First-principles data

Task: estimate the DFT-r2SCAN result for AlHf<sub>2</sub>N MAX phase.
Answer: density 10.57 g/cm^3, formation energy with respect to competing phases 34 meV atom⁻¹, cohesive energy (E<sub>coh</sub>) 6.45 eV atom⁻¹ and density of states at the Fermi level 0.32 per eV per atom

Task: estimate the DFT-r2SCAN result for V<sub>3</sub>AlO<sub>9</sub> (space group C2/c).
Answer: density 2.84 g/cm^3, formation energy with respect to competing phases 7 meV atom⁻¹ and cohesive energy (E<sub>coh</sub>) 5.97 eV atom⁻¹

Q: What does DFT-r2SCAN give for barium tetrafluoroborate (space group Pnn2)?
A: The density is 2.70 g/cm^3 and the cohesive energy (E<sub>coh</sub>) is 5.39 eV atom⁻¹.

Task: estimate the DFT-r2SCAN result for Ta<sub>3</sub>TiC<sub>2</sub> (space group P2<sub>1</sub>/c).
Answer: density 12.50 g/cm^3, cohesive energy (E<sub>coh</sub>) 7.99 eV atom⁻¹ and density of states at the Fermi level 0.55 per eV per atom

Q: What does DFT-r2SCAN give for ordered W<sub>0.25</sub>Mo<sub>0.75</sub>Si<sub>2</sub> (space group P4/mmm)?
A: The density is 7.21 g/cm^3, the formation energy with respect to competing phases is 0 meV atom⁻¹, the cohesive energy (E<sub>coh</sub>) is 5.62 eV atom⁻¹ and the density of states at the Fermi level is 0.07 per eV per atom.

Task: estimate the DFT-r2SCAN result for Ta<sub>3</sub>Ti<sub>2</sub>Hf (space group P3m1).
Answer: density 12.14 g/cm^3, formation energy with respect to competing phases 117 meV atom⁻¹, cohesive energy (E<sub>coh</sub>) 6.50 eV atom⁻¹ and density of states at the Fermi level 1.32 per eV per atom

Q: What does DFT-PBEsol give for Mg<sub>7</sub>Cu<sub>2</sub>S<sub>8</sub> (space group P-3m1)?
A: The density is 3.21 g/cm^3 and the formation energy with respect to competing phases is 39 meV atom⁻¹.

Q: What does DFT-r2SCAN give for Ti2Ga (space group I4/mmm)?
A: The density is 5.66 g/cm^3, the cohesive energy (E<sub>coh</sub>) is 4.46 eV atom⁻¹ and the density of states at the Fermi level is 0.569 per eV per atom.

Q: What does DFT-PBEsol give for Sc<sub>6</sub>CN<sub>2</sub> (space group P-31m)?
A: The density is 3.51 g/cm^3, the formation energy with respect to competing phases is 43 meV atom⁻¹ and the density of states at the Fermi level is 1.08 per eV per atom.

Q: What does DFT-r2SCAN give for Al<sub>2</sub>PtNd (space group Cmcm)?
A: The density is 7.99 g/cm^3, the formation energy with respect to competing phases is -26 meV atom⁻¹ and the density of states at the Fermi level is 0.38 per eV per atom.

Q: What does DFT-r2SCAN give for AlRe<sub>2</sub>Ta (space group Fm-3m)?
A: The density is 15.80 g/cm^3, the cohesive energy (E<sub>coh</sub>) is 6.95 eV atom⁻¹ and the density of states at the Fermi level is 0.764 per eV per atom.

Task: estimate the DFT-r2SCAN result for BeNb<sub>2</sub> (space group I4/mcm).
Answer: density 7.27 g/cm^3, formation energy with respect to competing phases 13 meV atom⁻¹, cohesive energy (E<sub>coh</sub>) 5.67 eV atom⁻¹ and density of states at the Fermi level 0.73 per eV per atom